Calculated properties

## Ga2Sr5P6 (Pbam, orthorhombic)
r²SCAN+rVV10 shifted to the HSE06 gap results
static refractive index n(0): 2.98
high-frequency dielectric constant: 8.86
refractive index n (λ = 589 nm): 3.55
birefringence Δn at long wavelengths: 0.153
refractive-index anisotropy at 589 nm: 0.037
E_onset (direct absorption, α = 1/μm): 1.53 eV

## Al2Si2O5(OH)4 (Cc)
r²SCAN+rVV10 shifted to the HSE06 gap results
E_onset (direct absorption, α = 1/μm): 7.32 eV
calculated excess of the optical onset over the energy gap: 0.19 eV
E_onset (direct absorption, α = 10/μm): 9.17 eV
direct-transition absorption coefficient α(589 nm): 0.00 per μm
limiting efficiency of a 0.5-micrometre-thick solar cell based on the direct absorption spectrum: 0.0 %

## SrPd4Zn8 (I4/mmm)
r2SCAN meta-GGA results
Pd NQCC (absolute value): 126 MHz
position of the highest-frequency peak in the palladium NQR spectrum: 37.2 MHz

## Au4AgTa (P4/mmm, tetragonal)
r2SCAN meta-GGA results
average Ta Bader charge: 1.23 e
average Ag Bader charge: 0.23 e
average Au Bader charge: -0.36 e

## Pu3CdK4O12 (Im-3m, cubic)
r²SCAN+U results
magnetic moment: 0.3 μ_B/atom

## Pt5Zn6 (Immm)
r2SCAN meta-GGA results
L* value: 82
a* coordinate in CIELAB color space: 2
b*: 6
CIELAB chroma C*: 7

## AlNi4Y4 (C2/m, monoclinic)
r2SCAN meta-GGA results
nearest-neighbour Ni–Al distance: 2.44 angstrom
smallest nickel–nickel separation d_min: 2.45 angstrom
nearest-neighbour Y–Ni distance: 2.86 angstrom

## Nb2CuSe4S2 (C2/m, monoclinic)
r²SCAN+rVV10 results
elastic constant C46: -2.1 GPa